Calculated properties

r²SCAN with HSE06's shift run on amorphous Nb41La39Al20 oxide (remark: a learned potential made the glass) finished: theoretical Tauc optical gap = 4.66 eV, refractive index n at λ = 633 nm = 2.029
r²SCAN+rVV10 run on a-Ge₁₇Sb₂₀Te₆Se₅₇ (remark: a learned potential made the glass) finished: dens. = 4.785 g/cm^3, E = 17.9 GPa, mean coordination number = 2.59, avg. bond length = 2.526 Å, formation energy per atom (E_form) = -0.183 eV atom⁻¹
r²SCAN with HSE06's shift run on amorphous 48.4SnO₂·13.7Ga₂O₃·27.3ZnO·10.6Al₂O₃ (remark: a learned potential made the glass) finished: refractive index n at λ = 633 nm = 1.952
r2SCAN run on Ni₇₀Pd₃₀ metallic glass (remark: a learned potential made the glass) finished: mean coordination number = 12.2, avg. bond length = 2.555 Å
r²SCAN+rVV10 run on amorphous 83.7ZrO₂·16.3La₂O₃ (remark: a learned potential made the glass) finished: dens. = 5.696 g/cm^3, E = 113 GPa, average cation coordination number = 6.59, avg. bond length = 2.247 Å, formation energy per atom (E_form) = -3.70 eV atom⁻¹
r²SCAN+rVV10 run on amorphous 65Al₂O₃·35Na₂O (remark: a learned potential made the glass) finished: dens. = 2.662 g/cm^3, E = 87.3 GPa, average cation coordination number = 4.49, avg. bond length = 2.025 Å, formation energy per atom (E_form) = -2.92 eV atom⁻¹
r2SCAN run on amorphous Si23Ge19Se58 (remark: a learned potential made the glass) finished: static dielectric constant ε_0 = 10.3
r²SCAN with HSE06's shift run on amorphous 69.8ZnO·26GeO₂·4.2Ga₂O₃ (remark: a learned potential made the glass) finished: refractive index n at λ = 633 nm = 1.906
HSE06 run on a-Si₀.₇₆La₀.₁₅Al₀.₀₉O₁.₃₄₄N₀.₃₅₇ (remark: a learned potential made the glass) finished: theoretical band gap E_g including band-tail states = 4.76 eV
r2SCAN run on amorphous Sn64Si21Zn15 oxide (remark: a learned potential made the glass) finished: static dielectric constant ε_0 = 12.3
r²SCAN+rVV10 run on amorphous 71.3ZnO·17In₂O₃·11.7SiO₂ (remark: a learned potential made the glass) finished: dens. = 5.678 g/cm^3, E = 95.6 GPa, average cation coordination number = 4.56, avg. bond length = 2.014 Å, formation energy per atom (E_form) = -1.81 eV atom⁻¹
r2SCAN run on a-Sn₁₁In₇Te₆Se₇₆ (remark: a learned potential made the glass) finished: static dielectric constant ε_0 = 14.4
r²SCAN+rVV10 run on a-Si₀.₉₁Zr₀.₀₉O₁.₇₉₇N₀.₁₃₅ (remark: a learned potential made the glass) finished: dens. = 2.501 g/cm^3, E = 76.1 GPa, average cation coordination number = 4.10, avg. bond length = 1.677 Å, formation energy per atom (E_form) = -2.85 eV atom⁻¹
HSE06 run on a-Ge₂₀Te₆₅.₆Se₁₄.₄ (remark: a learned potential made the glass) finished: theoretical gap without tail states = 1.43 eV
r²SCAN+rVV10 run on amorphous Hf62La22Y16 oxide (remark: a learned potential made the glass) finished: dens. = 7.989 g/cm^3, E = 121 GPa, average cation coordination number = 6.54, avg. bond length = 2.236 Å, formation energy per atom (E_form) = -3.77 eV atom⁻¹
r²SCAN with HSE06's shift run on amorphous Ta91Si9 oxide (remark: a learned potential made the glass) finished: theoretical Tauc optical gap = 4.75 eV, refractive index n at λ = 633 nm = 2.053